Calculated properties

Cs2RuP4O13 in P-1 by r²SCAN -> distance to the convex hull 0.0 meV/atom, cohesive energy 5.12 eV atom⁻¹, theoretical density 3.64 g/cm^3